compound, symmetry, system, theory, remark, result
rhombohedral Ag2ZrCl6, "R-3, rhombohedral", -, r2SCAN, -, cell volume per atom 25.2 Å³ per atom
La3P2S, P-3m1, "(11-20) surface, 6.3 Å film", WC, -, density of states within about 0.2 eV of the Fermi energy 0.463 states/eV per atom
SrCaInN, Cmcm, "(001) surface, 9.9 Å film", HSE06, -, density of states within about 0.2 eV of the Fermi energy 0.357 states/eV per atom
Pt2SnSi2, P63/mmc, "Al substituting for Sn, 1 in 8", BEEF-vdW, -, ΔE_sub -0.67 eV
monoclinic Tl2RuCl2Br4(001), "C2/m, monoclinic", 11.6 Å film, r2SCAN, -, ionization energy 5.91 eV
tetragonal ZrPd14Au, "P4/mmm, tetragonal", "neutral palladium vacancy (site 3 of 5), 32-atom cell", PBEsol, -, density of states within about 0.4 eV of the Fermi energy 1.225 states/eV per atom
orthorhombic ordered Hg0.25Zn0.75S0.25Te0.75, "Amm2, orthorhombic", -, SevenNet-0 (machine-learned potential), -, B_0 43 GPa
tetragonal LiAgGa2Se4, "I-4, tetragonal", "neutral selenium-on-silver antisite, 32-atom cell", r2SCAN+D3(BJ), -, total magnetization of the cell 1 μ_B; maximum site-projected spin moment 0.415 μ_B
orthorhombic TaRuSi, "Pnma, orthorhombic", -, PBEsol, -, enthalpy of formation -0.70 eV atom⁻¹
trigonal ZrNiAuAl(10-10), "P-3m1, trigonal", 3.7 Å film, PBEsol, -, surface energy σ 2.24 J m-2
monoclinic SrTiP2O8, "C2/c, monoclinic", "chlorine incorporated on the oxygen sublattice (site 4 of 4), 6.25% Cl", r2SCAN, -, length of lattice vector a 16.83 angstrom; lattice constant b 5.286 angstrom; unit cell dimension c 8.373 angstrom; mean separation between the doped site and its nearest neighbour (NN) 2.033 angstrom; volume change per atom 4.886 %
AgZnGa, -, "(11-20) film, about 9 Å thick, with Li for the outermost Ag", HSE06, -, theoretical energy band gap 0.00 eV
Co5Ni3Cu2, Pm, "neutral Cu vacancy (next to 6 Co, 2 Cu and 4 Ni), 40-atom cell", r2SCAN, -, density of states within about 0.4 eV of the Fermi energy 0.913 states/eV per atom; spin polarization near E_F -70.40 %; maximum site-projected spin moment 2.004 μ_B
orthorhombic Sn5Si, "Cmc2_1, orthorhombic", -, PET-OMat-S (machine-learned potential), -, v_t (polycrystal) 1.947 km s⁻¹; Debye temperature from elastic wave velocities 194.2 K
MnIr5, -, "(010)-oriented film, about 11 Å thick, with Co for the outermost Ir", vdW-DF-cx, -, net spin moment 0.74 μ_B/atom
cubic Sc6In2N, "Fm-3m, cubic", -, HISS, -, theoretical energy band gap 0.00 eV
monoclinic SnSi4C, "Cm, monoclinic", "neutral tin vacancy (next to 4 Si), 36-atom cell, from the pure elements", HSE06, doubtful: it includes the strain energy of another functional's geometry, defect formation energy 1.24 eV
orthorhombic Pd2B(010), "Pnnm, orthorhombic", 5.1 Å film, HSEsol, -, theoretical energy band gap 0.00 eV
tetragonal Cs2CdGeO4, "I-4, tetragonal", -, HSE06, doubtful, hole effective mass (harmonic mean over directions) 2.921 m_0
tetragonal LiZn2GaS4, "I-42m, tetragonal", "cadmium incorporated on the zinc sublattice, 1 in 8", LDA, doubtful: it includes the strain energy of another functional's geometry, ΔE_sub 0.53 eV
orthorhombic Mg8Pd2Sn3(100), "Cmmm, orthorhombic", 8.7 Å film, r2SCAN+rVV10, doubtful, density of states within about 0.2 eV of the Fermi energy 0.345 states/eV per atom
tetragonal Rb2NbBr4I2, "I4/mmm, tetragonal", "neutral rubidium vacancy, 36-atom cell, from the pure elements", HSE06, doubtful: it includes the strain energy of another functional's geometry, defect formation energy 2.45 eV
tetragonal RbNbAsO5Cl, "P4/nmm, tetragonal", "zirconium incorporated on the niobium sublattice, 1 in 4", PBEsol+SOC, -, total magnetization of the cell 0.999 μ_B; maximum site-projected spin moment 0.386 μ_B; magnitude of the largest atomic orbital magnetic moment 0.000 μ_B
cubic ScRu2Bi(110), "Fm-3m, cubic", 6.8 Å film, LDA, -, density of states within about 0.2 eV of the Fermi energy 0.987 states/eV per atom
trigonal Mg3Cd3Se2Te4, "P3m1, trigonal", "indium incorporated on the magnesium sublattice (site 2 of 3), 1 in 9", r2SCAN, -, length of lattice vector a 4.502 angstrom; unit cell dimension c 22.11 angstrom; average distance from the impurity site to the 4 nearest atoms 2.893 angstrom; volume change per atom 1.238 %
trigonal ordered Cs0.5K0.5CdP(11-20), "P-3m1, trigonal", 4.4 Å film, HLE17, -, ionization energy 2.96 eV
tetragonal ordered Hf0.25Zr0.5Ti0.25N(110), "P4mm, tetragonal", 6.7 Å film, r2SCAN, -, WF 2.14 eV
Sc3Pd2In4, P-6, -, LAK, -, density of states within about 0.4 eV of the Fermi energy 0.366 states/eV per atom
stannite Cu2CdSnSe4, -, "chromium incorporated on the copper sublattice, 1 in 10", r2SCAN, "doubtful: the moment doesn't fit the electron count, so bands are partly filled on this k-mesh", total magnetization of the cell 4.75 μ_B; maximum site-projected spin moment 3.904 μ_B
tetragonal MgRu2Al3(101), "P4/mmm, tetragonal", 11.7 Å film, r2SCAN+D3(BJ)-ATM+SOC, -, surface energy σ 2.53 J m-2
monoclinic ordered Ga0.625Al0.375Sb, "Cm, monoclinic", "tin incorporated on the antimony sublattice (site 2 of 8), 1 in 24", r2SCAN, doubtful, ΔE_sub 0.79 eV
orthorhombic In2Al2NAs3, "Amm2, orthorhombic", "neutral arsenic-on-nitrogen antisite, 32-atom cell", r2SCAN+SOC, -, density of states within about 0.4 eV of the Fermi energy 0.089 states/eV per atom